| Compound | Symmetry | Case | Functional | Remark | Electron affinity [eV] |
|---|---|---|---|---|---|
| Sr2Ti2As2OF2(100) | I4/mmm | 8.0 Å film | DFT (r2SCAN) | - | 2.5 |
| monoclinic double perovskite Sr2ScNbO6(010) | - | 11.4 Å film | HSE03 | - | 2.4 |
| ordered PtSe1.5Te0.5 | P21/m | 2D slab, 1 layer | HSE06+D3(BJ) | doubtful: this k-mesh is coarse for a metal | 4.7 |
| TiIrO4 | I41md | (110) surface, 9.3 Å film | v2-sregTM | - | 6.5 |
| lithium zirconate (Li2ZrO3) | Cmmm | (010)-oriented surface, 9.5 Å film | hybrid DFT (HSE06) | - | 1.7 |
| Ga6P5As(10-10) | P31m | 11.6 Å film | DFT (PBEsol) | - | 4.0 |
| rubidium calcium chloride (RbCaCl3) | I4/mcm | (100)-oriented surface, 7.4 Å film | DFT (r2SCAN) | - | 1.7 |
| ordered AgCl0.5Br0.5(010) | Fmm2 | 11.8 Å film | MGGAC | - | 4.0 |